DFT results

When the aqueous equilibrium [WO3(OH)]⁻ + C3H6O3 ⇌ [WO2(C3H4O3)(OH)(H2O)]⁻ (ligand, in any protonation state: L-lactate) is calculated with r2SCAN-D4/SMD//B3LYP-D4 with no outer waters (remark: not checked against measurements, and ωB97M-V/SMD's mean absolute error on binding constants is 9.3 log units), the log K value for the reaction at 25 °C is 6.4.

We ran rev-vdW-DF2 on adsorbed ScI₃ on Al₃Sc(111) (mixed Al/Sc termination, CH₃ precoverage 8.6 nm⁻²) (in-plane cell area 1.16 nm²) (remark: this method missed its lab check on clean surfaces; it binds differently on the clean surface) and found that its E_ads − E_ads(clean surface), positive if weaker is 2.10 eV.

We ran r2SCAN+rVV10//rev-vdW-DF2 on PtF* → Pt* + F* on Pt(111) (remark: the same calculation in rev-vdW-DF2 missed its lab check) and found that its activation barrier relative to the adsorbed reactant is 0.95 eV.

We ran TASK on Zn substituting for Hf near the a-HfO₂/a-InGa₃Zn₂O₈ interface (at a depth of 0.9 Å in amorphous HfO₂ from interface 2, 6-fold coordinated by O) (remark: one site in one model; involves a charge at which the stack's own anions bond to each other; the same calculation in HSE06 missed its lab check) and found that its effective U for charge state -1 is -0.18 eV.